Within GGA-PBEsol, orthorhombic NiGe (+2% (001) biaxial strain, out-of-plane dimension fixed) (remark: doubtful) is found to have a strain energy per atom of 11.23 meV per atom.
Cu3Al (P63/mmc) (-1.5% biaxial strain in the (10-10) plane) was studied in EAM (force field), where its strain energy per atom equals 5.079 meV per atom and its mean biaxial stress (tension positive) equals -4.709 GPa.
Within PET-OMAD-S (machine-learned potential), Cs2SiH6 (Fm-3m, cubic) (uniaxial [001] strain of -2%) is found to have a strain energy per atom of 0.405 meV per atom and a longitudinal stress in uniaxial tension (+) or compression (−) of -0.379 GPa.
MgCd2Hg2Se5 (I-4m2) (+1.6% biaxial strain in the (001) plane, other dimensions held) was studied in r2SCAN meta-GGA, where its strain energy per atom equals 4.414 meV per atom and its mean biaxial stress (tension positive) equals 1.611 GPa.
Within GGA-PBEsol, Ga3Al3P4N2 (P3m1) (-3.6% biaxial strain in the (11-20) plane, other dimensions held) is found to have a strain energy per atom of 38.28 meV per atom and a mean biaxial stress (tension positive) of -10.89 GPa.
Within HSE06+D3, HgP2 (P6_3/mmc, hexagonal) (+3% (0001) biaxial strain, out-of-plane dimension fixed) (remark: doubtful: two programs disagree under rev-vdW-DF2) is found to have a strain energy per atom of 16.02 meV per atom.
Within SevenNet-l3i5 (machine-learned potential), hcp Al (P63/mmc) (+1.8% shear strain between [0001] and [11-20]) is found to have a strain energy per atom of 0.229 meV per atom and a τ_shear of 0.243 GPa.
6H-ZnS ((10-10) in-plane biaxial strain of -1%) was studied in vdW-DF, where its strain energy per atom equals 1.218 meV per atom and its mean biaxial stress (tension positive) equals -1.004 GPa.